DFT results

formula & symmetry & case & method & remark & result \\
\hline
trigonal C1 Ge3 Si2 & P3m1, No. 156 & ε$_{biax}$ = +1.6% in the (11$\bar{2}$0) plane & DFT-PBEsol & - & DOS within ~0.2 eV of E$_{F}$ 0.098 states/eV per atom; strain energy per atom 5.787 meV per atom; direction-averaged in-plane stress σ$_{ip}$ (positive for tension) 3.128 GPa \\
tetragonal Fe3 Mn4 Ni1 & P4/mmm, No. 123 & - & MACE-MPA-0 (machine-learned potential) & without LO-TO splitting & highest-frequency Γ mode without LO–TO splitting 221 cm^-1 \\
tetragonal Be1 Cl4 Cu2 & I$\bar{4}$2m, No. 121 & at 4 gigapascals & DFT-PBEsol & - & lowest Γ-point phonon frequency excluding acoustic modes (imaginary reported as negative) 61.05 cm^-1 \\
orthorhombic Ag1 Ba1 Sc1 Te3 & Cmcm, No. 63 & - & DFT-r2SCAN & - & mass density 6.011 g cm⁻³; avg. NN distance r$_{NN}$ 2.924 angstrom; lattice parameter a 4.441 angstrom; unit-cell parameter b 14.92 angstrom; c-axis lattice parameter 11.22 angstrom; average bond length from Te to its 3 closest atoms 2.906 angstrom \\
tetragonal Mg2 S1 Te1 & I$\bar{4}$2d, No. 122 & at 2 gigapascals & vdW-DF-C09 & - & cell volume per atom 26.9 Å3/atom \\
orthorhombic Co1 Hf2 Ir1 Si4 Zr2 & C222, No. 21 & - & DFT-PBEsol & without LO-TO splitting & highest-frequency Γ mode without LO–TO splitting 523 cm^-1 \\
tetragonal Ge1 S4 Si1 & I$\bar{4}$, No. 82 & - & DFT-PBEsol & - & elastic constant C$_{33}$ 43.48 GPa; elastic constant C$_{44}$ 28.15 GPa; Poisson's ratio ν$_{H}$ in the Hill approximation 0.219; longitudinal sound speed in the polycrystalline material 4.038 km s⁻¹; speed of sound (shear waves, polycrystal) 2.421 km s⁻¹; elastic-constant Debye temperature T$_{D}$ 282.1 K \\
CaC2-type SrC$_{2}$ & - & - & HSE06+BSE & - & electron–hole binding energy of the lowest direct excitonic state 0.752 eV; refractive index at 589 nm including excitonic effects 1.998 \\
monoclinic Ba2 Se5 Si1 & Cm, No. 8 & - & DFT (LDA) & - & hole eff. mass (directional harmonic avg.) 0.638 m_0 \\
orthorhombic Mg2 Pd1 Zn1 & Immm, No. 71 & - & DFT-r2SCAN & - & cell volume per atom 16.3 Å3/atom \\
Na2LiRhCl6 & R3 & +0.8% uniaxial strain along [0001] & DFT-PBEsol & - & strain energy per atom 0.090 meV per atom; stress along the uniaxial loading direction (positive for tension) 0.152 GPa \\
Li2AgBiBr6 & R3 & +3% biaxial strain in the (0001) plane & HSE12s & - & calculated E$_{gap}$ 3.65 eV \\